H-covered Si(100)-(2×1) at 1 ML (one H per dimer atom), reaction Si-H* + Si(nPr)(OMe)3 → Si-Si(nPr)(OMe)2* + MeOH (ligand exchange on a hydrogen-ended surface), 1.18 nm² cell
functional: RPBE//r²SCAN+rVV10
remark: not checked against measurements
adsorption energy before reaction (negative if bound): 0.35 eV
reaction energy (from the separated reactants to the separated products): 1.22 eV
reaction energy (from the separated reactants to the adsorbed products, before desorption): 1.45 eV
desorption energy of the gaseous product: -0.23 eV

α-cristobalite SiO2(101) with 4.9 F per nm², ligand transfer F* + AlCl3 → Cl* + AlFCl2, which hands Cl to a top Si atom (originally bonded to 3 O and 1 F), 1.63 nm² cell
functional: RPBE//r²SCAN+rVV10
remark: not checked against measurements
adsorption energy before reaction (negative if bound): 0.01 eV
reaction energy (from the separated reactants to the separated products): 0.31 eV
reaction energy (from the separated reactants to the adsorbed products, before desorption): 0.29 eV
desorption energy of the gaseous product: 0.01 eV

otherwise Cl-saturated Si(001)(2×1), reaction C2H2(g) → C2H2* (addition to dangling bonds; one C atom bonds to each site) at the two atoms of one dimer (bare Ge and bare Ge), 2.36 nm² cell
functional: RPBE//r²SCAN+rVV10
remark: not checked against measurements
adsorption energy before reaction (negative if bound): -0.09 eV
reaction energy (from the separated reactants to the product): -1.45 eV

H-terminated Ge(111) with one H per top-layer Ge atom, reaction Ge-H* + MoO2Cl2 → Ge-MoO2Cl* + HCl (ligand exchange on a hydrogen-ended surface), 1.25 nm² cell
functional: HSE06-D3(BJ)//r²SCAN+rVV10 with a ωB97M-V cluster correction
remark: not checked against measurements
adsorption energy before reaction (negative if bound): -0.46 eV
reaction energy (from the separated reactants to the separated products): 0.18 eV
reaction energy (from the separated reactants to the adsorbed products, before desorption): 0.13 eV
desorption energy of the gaseous product: 0.06 eV